1. rutile-phase TiO2 doped substitutionally with 2 Al in place of Ti and interstitially with 2 Li per 8 formula units, lowest-energy configuration found, relaxed to zero stress, space group C2, ideal rutile axes with a ≤ b, single domain at 0 K and constant strain: DFT (LDA) (remark: the same calculation in r2SCAN+rVV10 missed its lab check; undoped rutile TiO2 comes out much too soft) c-axis relative permittivity between −1 and +1 MV/cm 60.7, ΔPc at 1 MV/cm (E ∥ c, stiffer sense) 5.19 μC cm⁻², stored energy per unit volume at 1 MV/cm applied along c in the stiffer sense 2.56 J/cm³, induced dipole moment per unit volume at 1 MV/cm along +c or −c, whichever is dielectrically softer 5.38 μC cm⁻², stored energy density W at E = 1 MV/cm (E ∥ c, softer sense) 2.69 J/cm³
2. TiO2 (rutile phase, 8-f.u. supercell, 1 Ti replaced with Te), stress-free, space group Cm, the ideal rutile cell's axes a ≤ b, single domain at 0 K and fixed strain: r2SCAN+rVV10 with PBEsol's Born charges and ε∞ (remark: this method missed its lab check; functionals disagree on whether it's polar; the cell is polar, so this may be a frozen ferroelectric's response; undoped rutile TiO2 comes out much too soft) c-axis relative permittivity between −1 and +1 MV/cm 403, ΔPc at 1 MV/cm (E ∥ c, stiffer sense) 32.36 μC cm⁻², stored energy per unit volume at 1 MV/cm applied along c in the stiffer sense 12.35 J/cm³, induced dipole moment per unit volume at 1 MV/cm along +c or −c, whichever is dielectrically softer 38.81 μC cm⁻², stored energy density W at E = 1 MV/cm (E ∥ c, softer sense) 12.43 J/cm³
3. Ruddlesden-Popper Sr2TiO4 supercell (4 f.u.) in which Hf replaces 1 of the Ti atoms, stress-free, space group P4/m, the ideal Ruddlesden-Popper cell's axes a ≤ b, single domain at 0 K and fixed strain: DFT-PBEsol (remark: the same calculation in r2SCAN+rVV10 missed its lab check) secant permittivity along b between ±1 MV/cm 87.3, induced polarisation along the b axis at 1 MV/cm 7.64 μC cm⁻², ESD at 1 MV/cm along b 3.30 J/cm³
4. rutile-structured TiO2 with 2 dysprosium substituted for titanium and 1 missing oxygen atom per 8 formula units, most stable configuration found, fully relaxed cell, orthorhombic Imm2, parent rutile axes with a ≤ b, monodomain, constant strain, T = 0 K: DFT (LDA) (remark: the same calculation in r2SCAN+rVV10 missed its lab check; undoped rutile TiO2 comes out much too soft) c-axis relative permittivity between −1 and +1 MV/cm 40.3, induced dipole moment per unit volume along c in a 1 MV/cm field 3.48 μC cm⁻², stored energy density at 1 MV/cm along the c axis 1.72 J/cm³